Calculated properties

MgZnO$_2$ (space group No. 160), +1.6% (0001) biaxial strain by PBE => average volume per atom 12.7 Å³/atom
Sc$_2$YN$_3$ (space group No. 164) by SevenNet-0 (machine-learned potential) => incompressibility 190 GPa